amorphous InGaZnO4 (cooled at 3 K/ps), Zn atom (bonded to 5 O at 2.03 to 2.18 Å), defect-free, quenched sample 8; HSE06 on r²SCAN geometries (remark: such values missed their lab check; a learned potential made the glass); ⁶⁷Zn quadrupole coupling C_Q (eQV_zz/h): 22.6 MHz